| Crystal | Symmetry | Case | Theory | Remark | Result | measured |
|---|---|---|---|---|---|---|
| CdZn3O4 | Cm | (010) surface, 5.0 Å film | DFT (PBE) | - | electron affinity 4.3 eV | - |
| In2 S1 Se1 | R3m | ultrathin sheet, 1L | PBE+D3(BJ) | - | cleavage energy 0.3 J/m2 | - |
| Ge1 Hf1 O4 | P6$_3$mc | - | DFT (PBEsol) | - | lattice constant a 5.987 Å; lattice constant c 9.763 Å | - |
| Al1 In5 N6 | P31m | - | DFT (LDA) | - | computed smallest direct gap 0.198 eV | - |
| Al1 As1 In4 P4 | Cm | neutral Al antisite on the In site (site 3 of 4), periodic cell with 30 atoms | hybrid DFT (HSE06) | - | computed widest gap near the Fermi level 1.423 eV; computed gap between filled and empty levels 1.423 eV | - |
| hcp Ag | - | (0001) surface, 12.0 Å thick film | DFT (PBE) | - | mean distance to the nearest neighbour 2.921 Å; distance between the film's outermost nuclei 9.510 Å; shortest distance between two atoms 2.919 Å | - |
| Pb2 S1 Se1 | Pmmm | neutral Se vacancy, biaxially strained by +0.75% in the (100) plane ({110} in cubic notation), cell of 32 atoms | DFT (PBE) | - | computed gap between filled and empty levels 0.000 eV | - |
| Ba1 Si2 | P6/mmm | As-for-Si substitution, substitution level 1/24 | DFT (PBEsol) | - | density of states within about 0.4 eV of the Fermi level 0.527 states/eV per atom | - |
| Ga1 In1 Te2 | P4/mmm | neutral Ga vacancy, periodic cell with 32 atoms | DFT (PBE) | - | density of states within about 0.4 eV of the Fermi level 0.422 states/eV per atom | - |
| Al1 Cu1 In1 | - | (110)-oriented film, ~9 Å thick, outermost In replaced by Ga | DFT (PBE) | - | work function 4.3 eV | - |
| F8 Mg3 Ni1 | P2/m | neutral F vacancy (site 1 of 4), supercell size: 24 atoms, reference: pure elements | DFT (r2SCAN) | doubtful: it includes the strain energy of another functional's geometry | formation energy 7.5 eV | - |
| HfO2 | Pca21 | (100) surface, 7.9 Å film | DFT (PBE) | - | computed band gap 4.2 eV | HfO2 (phase not stated): band gap 6.0 eV (gate dielectric) |
| rhombohedral Sb | R-3m | (0001) surface, 11.0 Å film | DFT (LDA) | - | work function 4.7 eV | Sb (rhombohedral, R-3m): work function 4.6 eV |
| B4 Co2 Mo1 | Immm | - | DFT (LDA) | - | density of states within about 0.2 eV of the Fermi level 0.254 states/eV per atom | - |
| GaSb | - | (100) film, about 11 Å thick, with Bi for the outermost Sb | DFT (r2SCAN) | - | work function 4.0 eV | - |
| ferroelectric LiNbO$_3$ | R3c | - | DFT (PBE) | - | computed band gap 3.5 eV | band gap 4.2 eV (trigonal, single crystal) |
| Ga3AlO6 | Cm | Pb substituting for Ga (site 2 of 3), 1 in 9 | DFT (r2SCAN) | - | largest spin moment on one atom 0.192 μB | - |
| ZrMo$_2$ Laves phase | - | neutral Zr vacancy, Mo-rich environment, 24 atoms per supercell | DFT (LDA) | doubtful: it includes the strain energy of another functional's geometry | formation energy 5.7 eV | - |
| Co1 Ni3 Pt2 | C2/m | - | PET-OMat-S (machine-learned potential) | - | bulk modulus 207 GPa | - |
| Hf2 Se6 Zr1 | P$\bar{3}$1m | ultrathin sheet, 4 ML | DFT (LDA) | - | electron affinity 5.4 eV | - |
| Co1 Ge2 Pd1 | Pmn2$_1$ | (100) surface, 8.5 Å thick film | DFT (r2SCAN) | doubtful: it includes the strain energy of another functional's geometry | surface energy 1.6 J/m2 | - |
| Cd3 Mg1 O8 Sn4 | - | ultrathin sheet | DFT (r2SCAN) | doubtful | ionization energy 5.6 eV | - |
| N3 Nb1 Ta5 | Cm | P-for-N substitution (site 2 of 2), substitution level 1/9 | DFT (PBE) | - | substitution energy 3.3 eV | - |
| S1 Se1 W1 | P3m1 | P-for-S substitution (site 1 of 4), substitution level 1/16 | PET-OMAD-S+D3(BJ) (machine-learned potential) | - | substitution energy 1.5 eV | - |